Calculated properties

orthorhombic AlB14K (space group Imma, No. 74) by r2SCAN shifted to the HSE06 gap -> refractive index n along [100] at λ = 589 nm 2.99, refractive index n along [010] at λ = 589 nm 3.11, RI at 589 nm (along c) 2.95
monoclinic C8H10Cl2O4Pb2 (space group P21/c, No. 14) by hybrid DFT (HSE06) -> calculated energy gap 4.9 eV
monoclinic CrO5Pb2 (space group C2/m, No. 12) by r2SCAN + spin-orbit coupling -> SOC-induced valence-band spin splitting 0.00 meV, valence-band spin-splitting coefficient α 0.00 eV Å, conduction-band spin splitting 0.00 meV, k-linear conduction-band spin-splitting coefficient 0.00 eV Å
orthorhombic C3MgY3 (space group Pmma, No. 51) by r2SCAN+rVV10 -> rigidity modulus 46.6 GPa, Young's modulus of elasticity 115 GPa, Poisson ratio (ν) 0.23, D_calc 4.07 g cm⁻³, bulk modulus under hydrostatic loading 71.7 GPa, universal anisotropy index (5G_V/GR + KV/KR − 6) 0.14
monoclinic FeSc2SiSn (space group C2/m, No. 12) by DFT (r2SCAN) -> density of states at the Fermi level 0.48 per eV per atom
orthorhombic Ag2Se4SiSr (space group I222, No. 23) by r2SCAN+rVV10 shifted to the HSE06 gap -> refractive index n along [100] at λ = 589 nm 2.97, refractive index n along [010] at λ = 589 nm 2.89, RI at 589 nm (along c) 2.66
monoclinic BaCl8MnPb2 (space group P2/m, No. 10) by hybrid DFT (HSE06) -> calculated direct gap Eg^dir 4.25 eV, calculated band gap including spin-orbit coupling 3.66 eV
hexagonal Al3AuNiPdZr3 (space group P-6, No. 174) by DFT (r2SCAN) -> unscreened intraband plasma energy 2.55 eV, lowest principal unscreened plasma frequency 1.68 eV, lowest plasmon frequency 15.70 eV, solar absorptance αs (opaque) 42 %, visible light transmittance of a 10 nm film 22 %, bandwidth of hyperbolic dispersion 0.00 eV
Ac3SiSe2 (space group Immm) by r2SCAN+rVV10 -> first-neighbor distance r(Ac–Si) 3.13 Å, first-neighbor distance r(Ac–Se) 3.18 Å
Ba2MgIn (space group Fm-3m) by DFT (r2SCAN) -> reflectance at a wavelength of 450 nm 65 %, reflectance at a wavelength of 550 nm 64 %, reflectance at a wavelength of 633 nm 62 %, reflectance at a wavelength of 650 nm 60 %
monoclinic As2O9Te2 (space group Cc, No. 9) by hybrid DFT (HSE06) -> calculated energy gap 4.5 eV
monoclinic Ca3Fe7MnO24Sr5 (space group Cm, No. 8) by hybrid DFT (HSE06) -> size of the largest magnetic moment inside any iron atomic sphere 3.62 μ_B, size of the largest magnetic moment inside any manganese atomic sphere 2.83 μ_B
rhombohedral Al6C3N2 (space group R-3m, No. 166) by DFT (r2SCAN) -> threshold photon energy ħω_ib for interband absorption 2.90 eV, solar absorptance αs (opaque) 80 %, visible light transmittance of a 10 nm film 85 %, bandwidth of hyperbolic dispersion 0.00 eV, mean imaginary part of the interband dielectric function from 800 to 2500 nm 0.16
triclinic C17H20N2O (space group P1, No. 1) by r2SCAN+rVV10 shifted to the HSE06 gap -> refractive index extrapolated to infinite wavelength 1.75, ε∞ 3.06, optical constant n at 589 nm 1.79, static electronic birefringence 0.196, refractive-index anisotropy at 589 nm 0.228, Abbe number 23
orthorhombic K3O7PuSi2 (space group Cmcm, No. 63) by DFT (r2SCAN) -> density-of-states mass of conduction electrons 0.63 m_0, conduction-band effective DOS at 300 K 1.3e+19 cm⁻³, spacing of the two lowest conduction bands in the spin channel of the CBM 0.02 eV, energy separation to the opposite-spin conduction band minimum 0.07 eV, hole DOS effective mass 27 m_0, effective density of states at the valence band edge at 300 K 3.6e+21 cm⁻³
orthorhombic Au6Pd5Sn (space group Immm, No. 71) by DFT (r2SCAN) -> reflectance at a wavelength of 450 nm 53 %, reflectance at a wavelength of 550 nm 59 %, reflectance at a wavelength of 633 nm 64 %, reflectance at a wavelength of 650 nm 65 %
monoclinic Au2HgTe2 (space group C2/m, No. 12) by r2SCAN + spin-orbit coupling -> SOC-induced valence-band spin splitting 0.00 meV, valence-band spin-splitting coefficient α 0.00 eV Å, conduction-band spin splitting 0.00 meV, k-linear conduction-band spin-splitting coefficient 0.00 eV Å
PaCo5P2 (space group Immm) by DFT (r2SCAN) -> interband part of Im ε(ω) at a photon energy of 0.5 eV 35, interband part of Im ε(ω) at a photon energy of 0.75 eV 29, interband part of Im ε(ω) at a photon energy of 1 eV 34, interband part of Im ε(ω) at a photon energy of 1.25 eV 43, interband part of Im ε(ω) at a photon energy of 1.5 eV 36, interband part of Im ε(ω) at a photon energy of 2 eV 31
NASICON-type Ge3Hf2Na4O12 by DFT (r2SCAN) -> B0 99 GPa
tetragonal AgF6MgTl (space group P42nm, No. 102) by DFT (r2SCAN) -> V/N 14 Å³/atom
rhombohedral AgBr6K2Ru (space group R-3m, No. 166) by r2SCAN+rVV10 -> average Bader volume per K atom 24.1 Å^3, average Bader volume per Ag atom 18.1 Å^3, average Bader volume per Ru atom 14.7 Å^3, average Bader volume per Br atom 35.4 Å^3
TaMnRuIr (space group F-43m) by DFT (r2SCAN) -> density of states at the Fermi level 0.12 per eV per atom
orthorhombic BaSrTe3Zn (space group Pnma, No. 62) by r2SCAN+rVV10 shifted to the HSE06 gap -> calculated absorption onset energy minus bandgap 0.18 eV, E_onset (direct absorption, α = 10/μm) 3.23 eV, direct contribution to the absorption coefficient at 589 nm 0.012 per μm, theoretical maximum power conversion efficiency of a 0.5 μm thick solar cell from direct absorption 15.8 %
Tl10Hg3Cl16 (space group I4/m) by r2SCAN+rVV10 -> first-neighbor distance r(Hg–Cl) 2.37 Å, first-neighbor distance r(Tl–Cl) 3.01 Å